Formula  Space group  Theory  Reflectance (450 nm) [%]  Reflectance (550 nm) [%]  Reflectance (633 nm) [%]  Reflectance (650 nm) [%]
CaPt9Sr2  R-3m, No. 166  r²SCAN  55  61  63  64
Ag2Sn3Y2  Cmcm, No. 63  r²SCAN  55  52  53  53